vdW-DF-cx predicts that cubic ordered Ta0.5Nb0.5Co3 (Fm-3m, no. 225) ((110) in-plane biaxial strain of +1%) has a cell volume per atom of 12 Å³ per atom.